Simulation summary

orthorhombic SrCu₃O₄ (strontium copper oxide) in Cmmm, no. 65
functional: DFT-PBEsol
magnetization M: 0.04 μB/atom

tetragonal W-Fe compound W₃Fe₅ in P4/mmm, no. 123, external pressure of 1.5 GPa
functional: PBEsol+SOC
magnetization M: 1.17 μB/atom

monoclinic Cd₃FeCu₂O₆ (cadmium iron copper oxide) in C2/m, no. 12
functional: DFT-r2SCAN
magnetization M: 0.31 μB/atom

monoclinic MnFeAuC (manganese iron gold carbide) in P2/m, no. 10
functional: DFT-HSE06
magnetization M: 1.54 μB/atom

tetragonal LuCoPO in P4/nmm, no. 129, +1.5% (001) biaxial strain, out-of-plane dimension fixed
functional: DFT-r2SCAN
magnetization M: 0.13 μB/atom

cubic Re-Co-Ga compound Re₂CoGa in F4̄3m, no. 216
functional: DFT (LDA)
magnetization M: 0.39 μB/atom

cubic Co-Mn compound CoMn in Pm3̄m, no. 221
functional: r2SCAN+SOC
magnetization M: 2.03 μB/atom

orthorhombic V-Fe-Ni compound VFe₂Ni₉ in Immm, no. 71
functional: DFT-PBEsol
magnetization M: 0.68 μB/atom

trigonal Li-Pd-Ni compound LiPd₂Ni₉ in P3̄m1, no. 164
functional: r2SCAN+rVV10
magnetization M: 0.57 μB/atom

VTl2F4 in I4/mmm, +0.8% biaxial strain in the (001) plane
functional: DFT-HSE06
magnetization M: 0.43 μB/atom

rhombohedral Ba-Ir compound BaIr in R3̄m, no. 166, external pressure of 2 GPa
functional: DFT-HSE06
remark: doubtful
magnetization M: 0.48 μB/atom

hexagonal FeIn₂Si (iron indium silicide) in P6₃/mmc, no. 194
functional: DFT-r2SCAN
remark: doubtful: it relaxed to a cell whose proportions differ from the given one's by over 8%
magnetization M: 0.59 μB/atom

HfNb2MoO6 in R3
functional: DFT-r2SCAN
remark: doubtful: two programs disagree under PBEsol
magnetization M: 0.20 μB/atom

cubic Ba₂NiTeO₆ in Fm3̄m, no. 225
functional: DFT (LDA)
remark: not the ground state
magnetization M: 0.20 μB/atom

B19 TiAu in Pmma, no. 51
functional: r2SCAN+SOC
magnetization M: 0.57 μB/atom

PtNiCu2 in Pmm2
functional: DFT (LDA)
magnetization M: 0.03 μB/atom